Simulation summary

When NaTaS3 (space group R3c) is calculated with hybrid DFT (HSE06), the theoretical smallest valence-to-conduction band gap at the same k-point is 1.437 eV.

When GeSi$_{2}$ (space group Cm) (-1% strain applied along the [100] axis) is calculated with HSE06@PBE, the theoretical VBM–CBM gap is 0.84 eV.

When AlIn$_{2}$P$_{2}$Sb (space group P3m1) is calculated with PET-OMAD-S (machine-learned potential), the enthalpy of formation is -0.19 eV atom⁻¹.

When Sb$_{2}$RuAlO$_{6}$ (space group C2/m) (under an applied pressure of 3 GPa) is calculated with DFT (PBEsol), the longest Al bond length in the first coordination shell is 1.950 Å and the volume strain ε$_{V}$ is -2.007 %.

Experimentally, K3Sb (P63/mmc) has a density of 2.35 g/cm³ (hexagonal, calculated density) and a = 6.037 Å (Na3As type). When K$_{3}$Sb (space group P6$_{3}$/mmc) is calculated with DFT (PBEsol), the density is 2.368 g/cm³, the ⟨d$_{NN}$⟩ is 3.510 Å, the unit cell dimension a is 6.020 Å, the unit-cell edge length c is 10.68 Å and the mean distance between the K site and its first-shell neighbors is 3.822 Å.

When ZrSnS$_{4}$ (space group P$\bar{3}$m1) is calculated with DFT-LDA, the theoretical VBM–CBM gap is 0.84 eV.

We ran DFT (PBEsol) on Ti$_{2}$Sc$_{2}$O$_{7}$ (space group C2/m) (+1.5% (010) biaxial strain) and found that its E(ε) − E(0) is 3.699 meV atom⁻¹ and its avg. in-plane stress (+ = tension) is 3.199 GPa.

When GaAgK$_{2}$Cl$_{6}$ (space group Fm$\bar{3}$m) (-0.5% (111) biaxial strain) is calculated with DFT (PBEsol), the unit cell dimension a is 9.968 Å, the density is 3.142 g/cm³, the ⟨d$_{NN}$⟩ is 2.626 Å, the min. Cl–1NN distance is 2.375 Å, the longest Cl bond length in the first coordination shell is 2.609 Å and the out-of-plane strain normal to (111) is 0.637 %.